the gas-phase reaction AlH2(CH3CH(CH3)O) → AlH3 + CH3C(CH3)O was studied in PBE0-D3(BJ) (remark: the same calculation in ωB97M-V missed its lab check on main-group barriers; the saddle lies below the separated products), where its ΔH‡ at 298 K for one step equals 121.3 kJ mol⁻¹ and its single-step activation entropy at 298 K and 1 bar equals -4 J/(mol K). single Mn adatom on freestanding single-layer h-BN with an N-centred tetravacancy (central N and its three neighbours removed) was studied in HSE06+rVV10 on r²SCAN+rVV10 geometries (remark: the same calculation in r2SCAN+rVV10 missed its lab check), where its Eb at the lowest-energy site, relative to the free atom (positive = bound) equals 7.50 eV and its energy of the lowest-energy site referenced to the adatom on the pristine sheet equals -7.32 eV. gaseous Se(NMe2)2⁺ (doublet, cation of: bis(dimethylamido)selenium) was studied in ωB97X-D3(BJ), where its stockholder (Hirshfeld) charge on Se equals 0.43 e, its minimum Hirshfeld charge of any NMe2 ligand equals 0.18 e, its highest Hirshfeld charge on an NMe2 ligand equals 0.40 e, its spin population (Hirshfeld) of the selenium atom equals 0.37, its Hirshfeld spin population per dimethylamido ligand (lowest value) equals 0.04 and its highest Hirshfeld spin population ρ_spin on a single NMe₂ ligand equals 0.60. gaseous SeH(NHMe) (name: hydrido(methylamido)selenium) was studied in ωB97M-V//ωB97X-D3(BJ) (remark: not checked against measurements), where its vertical ionisation energy (VIE) equals 9.08 eV, its adiabatic ionisation energy equals 8.01 eV, its adiabatic electron affinity (optimised anion fragmented but still loosely held together) equals 0.36 eV and its anion vertical detachment energy (anion consists of loosely bound fragments) equals 2.52 eV. A Te substitutional on O in alpha-quartz silicon(IV) oxide (space group P3₂21) (ground-state structure at each charge state q) was studied in r²SCAN (remark: not checked against measurements), where its V_rel (q = 0) equals 52.2 Å3, its formation energy sensitivity to equibiaxial tensile strain in the (001) plane for the defect with charge 0, ∂E_form/∂ε equals -227 meV/%, its strain derivative of the defect formation energy for uniaxial stress along [100] (tensile strain positive), charge state 0, minimum over defect orientations equals -142 meV/% and its strain sensitivity of the defect formation energy under [100] uniaxial tensile stress, signed maximum over orientations (q = 0) equals -60 meV/%. Within LAK on r²SCAN geometries, an O atom (bonded to 4 In; 3.39 Å from the defect) (the higher in coupling of 2 such) at an O vacancy (charge 0; the missing O was bonded to 3 In; nearest metals In at 1.7 Å, In at 2.1 Å, In at 2.1 Å, In at 3.1 Å and In at 3.6 Å) in amorphous In-Ga-Zn oxide (In:Ga:Zn = 10:1:1) (remark: such values missed their lab check; a learned potential made the glass; the sign means little, as η is near 1) is found to have a NQCC C_Q for ¹⁷O of 1.69 MHz. Within rev-vdW-DF2//r²SCAN+rVV10, the etch step (*N)2SiF2 + CH3F(g) → (*N)SiF3 + *N(CH3) (CH3F breaking the Si-N back bond; once the site has reacted with 1 HF) on amorphous Si₃N₄ with F and NH surface densities of 4.3 and 4.3 nm⁻², respectively (site: Si, initial bonds: F 1.58 Å, F 1.58 Å, N 1.72 Å, N 1.74 Å, bond broken: 1.72 Å, cell area: 1.16 nm²) (remark: not checked against measurements; its edge-sharing tetrahedra may be unusually reactive; one patch of a glass that a learned potential made; one site of one small amorphous model; the surface is metastable, as it has a lower form) is found to have a product energy relative to the separated reactants of -0.91 eV. Within transition-state theory on r²SCAN+rVV10, the reaction Si-N + H2S → Si-SH + H-N of one molecule with one Si-N bond in amorphous Si₃₆N₂₂C₂₈H₅₄ (SiCN:H, [H] = 39 at.%) (local geometry of one site picked for a low-energy final state: 1.79 Å bond from the attacked Si (4 N ligands) to the leaving N (bound to 3 Si, angles to the bond 112° and 127°)) (remark: not checked against measurements; the glass is a bond-switching model; no tunnelling or back reaction) is found to have a decadic logarithm of the kinetic prefactor in s⁻¹ with the zero-point vibrational term at 25 °C of 11.9, a log10(k/s⁻¹) at 400 °C, with the molecule already next to the bond of -21.8, a log10 of the reaction rate per bond in s⁻¹ at 400 °C, in equilibrium with the gas at 1 bar of -25.6, a decadic logarithm of the kinetic prefactor in s⁻¹ with the zero-point vibrational term at 400 °C of 11.3, a log10(k/s⁻¹) at 900 °C, with the molecule already next to the bond of -7.9 and a log10 of the reaction rate per bond in s⁻¹ at 900 °C, in equilibrium with the gas at 1 bar of -12.5.